Compound & System & Functional & Remark & Result \\
\hline
amorphous InGaZnO$_4$ generated with a cooling rate of 3 K/ps & O atom (bonded to 3 In and 1 Ga; 2.88 Å from the defect) at an O vacancy holding one H (charge -1; as H on metal; the missing O was bonded to 3 Ga; nearest metals Ga at 1.9 Å, Ga at 2.4 Å, Ga at 2.5 Å, Ga at 2.7 Å and Zn at 3.4 Å) & HSE06 on r²SCAN geometries & such values missed their lab check; a learned potential made the glass; it may ionize in a larger cell; metals trap two of the electrons, and in HSE06 such forms are almost never as stable as charge +1 & nuclear quadrupole coupling constant C_Q of ¹⁷O 2.31 MHz \\
amorphous In-Ga-Zn-O (In:Ga:Zn = 2:2:1) & O atom (bonded to 1 In, 1 Ga and 1 Zn; 2.89 Å from the defect) at interstitial H (charge +1; as a hydroxyl; nearest metals Ga at 2.4 Å, In at 2.5 Å, Ga at 2.7 Å, Ga at 2.8 Å and In at 3.2 Å) & LAK on r²SCAN geometries & such values missed their lab check; a learned potential made the glass; the sign means little, as η is near 1 & nuclear quadrupole coupling constant C_Q of ¹⁷O 4.40 MHz \\
amorphous In-Ga-Zn-O (In:Ga:Zn = 4:1:1) & O atom (bonded to 2 In and 1 Ga; 3.73 Å from the defect) at interstitial H (charge +1; as a hydroxyl; nearest metals In at 2.7 Å, In at 2.8 Å, In at 2.9 Å, In at 3.0 Å and In at 3.1 Å) & DFT-r2SCAN & such values missed their lab check; a learned potential made the glass; includes a lasting rearrangement of the glass & nuclear quadrupole coupling constant C_Q of ¹⁷O 5.25 MHz; asymmetry η$_Q$ of the quadrupole coupling tensor 0.25 \\
amorphous In-Zn oxide (In:Zn = 1:3) & O atom (bonded to 1 In and 3 Zn; 2.50 Å from the defect) at interstitial H (charge -1; as H on metal; nearest metals Zn at 1.6 Å, Zn at 1.7 Å, Zn at 2.6 Å, Zn at 2.6 Å and Zn at 2.8 Å) & LAK on r²SCAN geometries & such values missed their lab check; a learned potential made the glass; usually not the lowest form at this charge; includes a lasting rearrangement of the glass & nuclear quadrupole coupling constant C_Q of ¹⁷O -2.63 MHz \\
amorphous In-Ga-Zn-O (In:Ga:Zn = 3:1:1) & O atom (bonded to 1 In and 2 Ga; 3.14 Å from the defect) at interstitial H (charge -1; as H on metal; nearest metals In at 1.9 Å, In at 1.9 Å, Ga at 2.7 Å, Zn at 3.0 Å and Zn at 3.0 Å) & HSE06 on r²SCAN geometries & such values missed their lab check; a learned potential made the glass; usually not the lowest form at this charge; includes a lasting rearrangement of the glass & nuclear quadrupole coupling constant C_Q of ¹⁷O 3.88 MHz \\
amorphous In-Ga-Zn-O (In:Ga:Zn = 2:1:3) & O atom (bonded to 2 In and 2 Zn at 2.01 to 2.30 Å), defect-free, quenched sample 1 & HSE06 on r²SCAN geometries & such values missed their lab check; a learned potential made the glass & nuclear quadrupole coupling constant C_Q of ¹⁷O -1.97 MHz \\
amorphous In-Ga oxide (In:Ga = 3:1) & O atom (bonded to 1 In and 2 Ga at 1.81 to 2.14 Å), defect-free, quenched sample 3 & DFT-r2SCAN & such values missed their lab check; a learned potential made the glass & nuclear quadrupole coupling constant C_Q of ¹⁷O 4.05 MHz; asymmetry η$_Q$ of the quadrupole coupling tensor 0.82 \\
amorphous In-Ga mixed oxide with a molar In-to-Ga ratio of 1:5 & O atom (bonded to 3 Ga; 2.95 Å from the defect) at an O vacancy holding two H (charge 0; as two H on metals; the missing O was bonded to 3 Ga; nearest metals Ga at 2.0 Å, Ga at 2.0 Å, Ga at 2.5 Å, Ga at 3.2 Å and Ga at 3.6 Å) & LAK on r²SCAN geometries & such values missed their lab check; a learned potential made the glass & nuclear quadrupole coupling constant C_Q of ¹⁷O 4.30 MHz \\
amorphous In-Ga-Zn oxide (In:Ga:Zn = 4:2:3) & O atom (bonded to 1 In, 1 Ga and 1 Zn; 3.25 Å from the defect) at an O vacancy holding one H (charge +1; as H on metal; the missing O was bonded to 3 In and 1 Zn; nearest metals In at 2.1 Å, In at 2.3 Å, Zn at 2.3 Å, In at 2.4 Å and Zn at 3.2 Å) & HSE06 on r²SCAN geometries & such values missed their lab check; a learned potential made the glass & nuclear quadrupole coupling constant C_Q of ¹⁷O 4.21 MHz \\
amorphous In-Ga-Zn-O (In:Ga:Zn = 2:1:1) & O atom (bonded to 2 Ga and 2 Zn; 2.38 Å from the defect) at an O vacancy (charge 0; the missing O was bonded to 2 In, 1 Ga and 1 Zn; nearest metals Ga at 1.7 Å, In at 2.0 Å, In at 2.2 Å, Zn at 2.2 Å and Zn at 3.1 Å) & LAK on r²SCAN geometries & such values missed their lab check; a learned potential made the glass; it may ionize in a larger cell & nuclear quadrupole coupling constant C_Q of ¹⁷O 2.34 MHz \\
amorphous In-Ga-Zn-O (In:Ga:Zn = 1:1:4) & O atom (bonded to 4 Zn; 3.14 Å from the defect) at interstitial H (charge -1; as a hydroxyl; nearest metals Zn at 2.5 Å, Zn at 2.6 Å, In at 2.7 Å, In at 2.8 Å and Zn at 2.9 Å) & LAK on r²SCAN geometries & such values missed their lab check; a learned potential made the glass; it may ionize in a larger cell; metals trap two of the electrons, and in HSE06 such forms are almost never as stable as charge +1; the sign means little, as η is near 1 & nuclear quadrupole coupling constant C_Q of ¹⁷O 1.78 MHz \\
amorphous In-Ga-Zn-O (In:Ga:Zn = 5:1:6) & O atom (bonded to 3 In and 1 Ga at 1.87 to 2.61 Å), defect-free, quenched sample 1 & DFT-r2SCAN & such values missed their lab check; a learned potential made the glass & nuclear quadrupole coupling constant C_Q of ¹⁷O 3.40 MHz; asymmetry η$_Q$ of the quadrupole coupling tensor 0.73 \\